- amorphous TeO2, reaction Te-O + NH3 → Te-NH2 + H-O of one molecule with one Te-O bond, at one 1.99 Å bond picked as typical, with the attacked Te bonded to 4 O, and the leaving O to 2 Te at an angle of 123° to the bond: PBE0-D3(BJ) on r2SCAN+rVV10 geometries (remark: not checked against measurements; a learned potential made the glass; other bonds change too) energy of the molecule beside the bond before it reacts (relative to the free gas and the empty glass) 0.03 eV
- hydrogenated amorphous SiCN with 21 atomic percent hydrogen (simulated as Si46N32C26H28), reaction Si-H + H2 → Si-H + H2 of one molecule with one Si-H bond, single typical site, bond length 1.49 Å, target Si coordination: 1 H, 1 N, 2 C, leaving H coordination: 1 Si: rev-vdW-DF2 on r2SCAN+rVV10 geometries (remark: not checked against measurements; the glass is a bond-switching model; this glass's gap and easiest reactions may be those of defects) energy of the molecule beside the bond before it reacts (relative to the free gas and the empty glass) 0.17 eV
- amorphous Si40C44H60 (SiC:H, [H] = 42 at.%), reaction Si-H + HBr → Si-Br + H2 of one molecule with one Si-H bond, one representative bond, length 1.49 Å, reacting Si center with 2 H and 2 C neighbors, departing H with 1 Si: r2SCAN+rVV10 (remark: not checked against measurements; the glass is a bond-switching model) energy of the molecule beside the bond before it reacts (relative to the free gas and the empty glass) 0.40 eV
- amorphous Al3O3N network, reaction Al-O + HBr → Al-Br + H-O of one molecule with one Al-O bond, for one typical Al–O bond of length 1.76 Å, Al bound to 2 O and 2 N, departing O bound to 3 Al, Al–O–Al angles of 93° and 137° to this bond: PBE0-D3(BJ) on r2SCAN+rVV10 geometries (remark: not checked against measurements; a learned potential made the glass; other bonds change too; the search is unsure in glasses with a metal) energy of the molecule beside the bond before it reacts (relative to the free gas and the empty glass) 4.09 eV
- amorphous Ta3N5, reaction Ta-N + NH3 → Ta-NH2 + H-N of one molecule with one Ta-N bond, at one 2.06 Å bond picked as typical, with the attacked Ta bonded to 5 N, and the leaving N to 4 Ta at angles of 100°, 112° and 134° to the bond: r2SCAN+rVV10 (remark: not checked against measurements; a learned potential made the glass; other bonds change too; the search is unsure in glasses with a metal) energy of the molecule beside the bond before it reacts (relative to the free gas and the empty glass) 0.66 eV
- amorphous GeSe2, reaction Se-Se + HCl → Se-Cl + H-Se of one molecule with one Se-Se bond, at one 2.34 Å bond picked for a low transition state and for a low product, with the attacked Se bonded to 1 Se and 1 Ge, and the leaving Se to 1 Se and 1 Ge at an angle of 101° to the bond: PBE0-D3(BJ) on r2SCAN+rVV10 geometries (remark: not checked against measurements; a learned potential made the glass; counted from a lower form of the glass) energy of the molecule beside the bond before it reacts (relative to the free gas and the empty glass) -0.46 eV
- BPSG (Si28B6P4O75 model, Si:B:P = 14:3:2), reaction B-O + CH3OH → B-OCH3 + H-O of one molecule with one B-O bond, B–O scission at a site chosen as representative, 1.35 Å bond, target B bound to 3 O, leaving-group O shared by 1 B and 1 Si with a bridging angle of 149°: PBE0-D3(BJ) on r2SCAN+rVV10 geometries (remark: not checked against measurements; the glass is a bond-switching model; the energy may include a settling of the glass) energy of the molecule beside the bond before it reacts (relative to the free gas and the empty glass) 0.00 eV
- amorphous Zr2Al2O7, reaction Zr-O + NH3 → Zr-NH2 + H-O of one molecule with one Zr-O bond, at one 2.17 Å bond picked as typical, with the attacked Zr bonded to 7 O, and the leaving O to 1 Al and 2 Zr at angles of 97° and 107° to the bond: r2SCAN+rVV10 (remark: not checked against measurements; a learned potential made the glass; other bonds change too; the search is unsure in glasses with a metal) energy of the molecule beside the bond before it reacts (relative to the free gas and the empty glass) 1.40 eV